Computed values

Compound; Space group; Case; Theory; Remark; Result
2D SnGeSeTe sheet with the SnS prototype structure, Ge and Se on the upper face and Sn and Te on the lower face; -; uniform ferroelectric switching at fixed lattice constants, s = path length over every atom; r2SCAN+rVV10; not checked against measurements; "metal-atom polar displacement along the armchair axis (s = 0.17 Å) 0.45 angstrom; metal-atom polar displacement along the armchair axis (s = 0.31 Å) 0.38 angstrom; metal-atom polar displacement along the armchair axis (s = 0.47 Å) 0.26 angstrom; metal-atom polar displacement along the armchair axis (s = 0.63 Å) 0.14 angstrom; metal-atom polar displacement along the armchair axis (s = 0.79 Å) 0.00 angstrom"
initially bare TiN(100), then modified (added H: 22.4 per nm²); -; recoil ejection of NH3 from the surface, kick along the outward normal to the group NH3 as a whole, which has 1 N-Ti bond to the surface and whose N lies 0.64 Å below the highest atom, 0.71 nm² cell at 0 K; r2SCAN; -; "nitrogen–titanium bond length to the surface before the kick 2.25 angstrom; mean d_N-H within the group before the kick 1.03 angstrom; total QTAIM charge of the group prior to recoil 0.01 e; Bader charge on the kicked N atom before the kick -1.34 e; average QTAIM charge of the Ti atoms directly bonded to it before the impulse 1.67 e"
Ge(100)-(2×1), with one H on each dimer atom; -; etch step (*Ge)2(*GeH)Ge(CH3) + H2O(g) → (*Ge)2Ge(CH3)(OH) + *GeH2 (H2O breaking the Ge-Ge dimer bond), 1.28 nm² cell; HSE06-D3(BJ)//r2SCAN+rVV10 with a ωB97M-V cluster correction; r2SCAN+rVV10 missed its lab check on barriers; "activation energy from the adsorbed state 1.49 eV; transition-state energy relative to the separated reactants 1.30 eV; reverse barrier height 1.28 eV; overall reaction barrier, taken as the greatest climb from any state to one after it 1.49 eV"
single vanadium atom on the (111) face of rhodium; -; -; PBEsol; the same calculation in r2SCAN+rVV10 missed its lab check on barriers; lowest hopping diffusion barrier 0.405 eV
alpha-quartz SiO₂; P3₂21; tin–sulfur complex (Sn(Si)–S(O)), charge +3, spin 1/2, about C1 symmetry, nucleus: S with 2 O at 1.55 Å, part of the defect and with the most spin; HSE06; the sign means little, as η is near 1; "e²Qq/h of ³³S -31.6 MHz; quadrupole asymmetry parameter 0.91"
baddeleyite (ZrO₂); -; ruthenium replacing zirconium (Ru(Zr)), charge -1, spin 1/2, about C1 symmetry, nucleus: O with 1 Ru at 1.99 Å and 2 Zr at 2.02 to 2.14 Å, 1.99 Å from the atom with the most spin; HSE06; -; "isotropic hyperfine parameter a for ¹⁷O -0.14 MHz; ¹⁷O anisotropic HFCC A_aniso (A∥ = A_iso + 2A_aniso) -6.36 MHz; quadrupolar coupling constant χ of oxygen-17 -3.35 MHz; quadrupole asymmetry parameter 0.55; N↑ − N↓ in the atom's Voronoi cell 0.034 electrons; p-orbital spin population in the atom's PAW sphere 0.017 electrons"
fluorinated wurtzite ZnO(10-10), with 11.9 F per nm²; -; ligand transfer F* + B(NMe2)3 → NMe2* + BF(NMe2)2, which hands NMe2 to a top Zn atom (originally bonded to 4 F and 1 O), 1.34 nm² cell; RPBE//r2SCAN+rVV10; "not checked against measurements; the surface is metastable, as it has a lower form"; net reaction energy including product desorption, relative to the separated reactants, for the lowest-energy surface form found -0.06 eV
amorphous InZnO_x (In/Zn = 1/2); -; metal atom (of those within 4 Å) whose 1s level changes most at an O vacancy (charge +2); r2SCAN ΔSCF; "not checked against measurements; a learned potential made the glass; some sites aren't minima in HSE06; some sites include a lasting rearrangement of the glass"; 1-sigma scatter of the In 3d core-electron binding energy shift (ΔCEBE) across 9 sites where the atom concerned is indium 0.20 eV
gas-phase DEA pathway from TeCl(NiPr₂) to the fragment anion NiPr₂⁻ and its neutral counterpart TeCl; -; -; B2GP-PLYP-D3(BJ)//ωB97X-D3(BJ); not checked against measurements; thermodynamic threshold energy at 0 K 1.32 eV
monoclinic HfO₂; P2₁/c; tungsten–tin complex (W(Hf)–Sn(Hf)), charge -1, spin 1/2, about C1 symmetry, nucleus: W with 7 O at 2.03 to 2.18 Å, part of the defect and with the most spin; HSE06; "this charge is never the stable one; may be spin-contaminated"; "N↑ − N↓ in the atom's Voronoi cell 1.460 electrons; s contribution to the site's PAW-sphere spin magnetisation 0.070 electrons; p-orbital spin population in the atom's PAW sphere 0.005 electrons; d-projected spin magnetization within the atom's PAW sphere 1.392 electrons"
β-PbF2(111); -; reaction Pb(NMe2)2* → Pb vacancy + Pb(NMe2)2(g) at a top Pb atom (originally bonded to 7 F), 1.35 nm² cell; ωB97M-V//r2SCAN+rVV10; "not checked against measurements; may include a rearrangement of the surface; the vacancy's form may be peculiar to r2SCAN+rVV10"; etch product desorption energy 1.82 eV
unsupported monolayer h-BN; -; one impact of a neutral 25 eV H atom, incident along the normal, on a line that passes 0.71 Å from B at the top and 0.73 Å from N at the top, slab at 0 K, at the moment of the greatest force on the projectile; r2SCAN; "not checked against measurements; one trajectory, not a mean"; potential energy V (zero for the slab at rest with the projectile far away) 10.50 eV
the reaction Ir(C2H4)(Cp)* → Ir(Cp)* + C2H4* on Ir(100); -; -; non-spin-polarized r2SCAN+rVV10//rev-vdW-DF2 in VASP; "the same calculation in rev-vdW-DF2 missed its lab check; these minima needn't be the lowest"; "ΔE‡_fwd relative to the local minimum adjoining the TS on the reactant side 0.190 eV; ETS − E(local minimum just after the TS) 0.680 eV"
amorphous In-Ga-Zn oxide (In:Ga:Zn = 10:1:1); -; "O atom (bonded to 2 In and 1 Ga; 2.80 Å from the defect) at an O vacancy holding one H (charge +1; as H on metal; the missing O was bonded to 2 In and 1 Ga; nearest metals Ga at 2.0 Å, In at 2.3 Å, In at 2.7 Å, Zn at 3.7 Å and Ga at 3.8 Å)"; HSE06 on r2SCAN geometries; "such values missed their lab check; a learned potential made the glass"; ¹⁷O quadrupolar coupling constant C_Q -4.90 MHz
I transfer to the surface (SiH₂I₂* → SiH₂I* + I*) on the Si-terminated (112) slab of tetragonal MoSi₂ with a preadsorbed Mo layer of 19.4 atoms nm⁻²; -; lateral cell area: 1.24 nm²; harmonic transition-state theory on RPBE//rev-vdW-DF2; "the surface itself rearranges; the layer rearranges into a lower form than its reference; an adsorbed state may be short-lived; the path may rise further; only an estimate, as no saddle converged; may be too fast, as any rise to the separated fragments isn't counted; a reactant or product has no intact minimum; further bonds break past the saddle"; common logarithm of the rate constant of the back reaction in s⁻¹ per site, at 300 °C and unit coverages -20.2
reaction Cu(Cp)* → Cu(cyclo[CCHCHCHCH])* + H* on Cu(111); -; -; harmonic transition-state theory on RPBE//rev-vdW-DF2; -; "log10 k_fwd (s⁻¹) at 200 °C -8.0; log10 k_fwd (s⁻¹) at 300 °C -4.3; log10 k_fwd (s⁻¹) at 400 °C -1.8"
Si(100)-(2×1):H,OH with one of each on every dimer and all OH along the same edge of the row; -; "Ge atom (in Cl3Ge; bonded to 3 Cl, and to Si of the surface) of reacted GeCl4 (split into Cl3Ge (on Si) and Cl (on Si)), 0.85 nm⁻² coverage"; r2SCAN ΔSCF on r2SCAN+rVV10 geometries; "not checked against measurements; the surface is metastable, as it has a lower form; includes a rearrangement of the slab; a 3p hole stands in for the 3d one; other products may be lower"; "Ge 3d5/2 binding energy shift relative to Ge bonded to 4 Cl in gas-phase GeCl₄ -3.41 eV; initial-state Ge 3d5/2 chemical shift referenced to Ge bonded to 4 Cl atoms in the free GeCl₄ molecule -1.50 eV; final-state relaxation contribution to the Ge 3d5/2 chemical shift from germanium bonded to 4 chlorine atoms in the free GeCl₄ molecule -1.91 eV"
Mn at the (213̄1) TB in hcp Ru; -; 0.93 nm² per solute atom; r2SCAN; "not checked against measurements; the host has moments that may be an artifact"; surface segregation energy from a substitutional site in bulk Ru, solute at its most stable site on either fracture surface (negative if bound) -1.24 eV
gas-phase abstraction Cu(P(CH3)3)Cp + NH2 → Cu(P(CH2)(CH3)2)Cp + NH3; -; -; PW6B95-D3(BJ)//ωB97X-D3(BJ); the same calculation in ωB97M-V missed its lab check on transition metals' reaction enthalpies; ΔrH(298 K) -30.8 kJ mol⁻¹
Ti-N bond breaking by aqueous H₃PO₄ etchant on surface-oxidized Ti nitride (surface cluster model TiF₃-NHTi(OH)₃); -; microsolvated by 3 extra waters, 1 mol/L etchant, metal binds the entering ligand first; r2SCAN-D4/SMD//B3LYP-D4; "this method missed its lab check; rough, as its top isn't a saddle; the metal has fewer neighbors than in many solids, so may react far more easily than its film; the metal may hold too few waters; ωB97M-V's barriers on metals are below measured ones; forms with a further bridge, which can be much lower, were left out"; "Gibbs energy of activation at 25 °C taken as the largest increase from the reactants or any preceding minimum 30.9 kJ mol⁻¹; log10 of the reaction rate per bond in 1/s from the Eyring equation at 25 °C with 1 M etchant 7.4"
β-Si3N4(10-10) with 4.5 NH2 and 4.5 NH per nm²; -; Al atom (bonded to 3 Cl, and to 2 N of the surface) of intact adsorbed AlCl3, coverage 0.76 per nm²; r2SCAN+rVV10; -; "shortest Al–Cl bond 2.14 angstrom; maximum Al–Cl bond length 2.26 angstrom; shortest adsorbate–surface Al–N distance 2.02 angstrom; longest Al–N(surf) bond length 2.03 angstrom; height h above the top non-H atom of the adsorbate-free slab 0.9 angstrom"
wurtzite GaN; P63mc; Os on Ga's site, charge +3, spin 1, about C3v symmetry, nucleus: Ga with 4 N at 1.94 to 1.96 Å, 4.55 Å from the atom with the most spin, mean of 3 alike; DD-PBE0 on HSE06 geometries; the isotropic part lacks core polarization; "⁶⁹Ga isotropic hyperfine coupling -1.46 MHz; axial hyperfine coupling constant b of ⁶⁹Ga (with A∥ = a + 2b) -0.16 MHz"
gas-phase dissociative ionization e⁻ + AlMe2(NHtBu) → AlMe(NHtBu)⁺ + CH3 + 2 e⁻; -; -; CCSD(T)//ωB97X-D3(BJ); not checked against measurements; thermodynamic threshold energy at 0 K 9.45 eV
NbB₂; P6/mmm; tin replacing boron (Sn(B)); PBEsol on r2SCAN geometries; not checked against measurements; solution energy of Sn relative to bulk Sn and bulk B 8.44 eV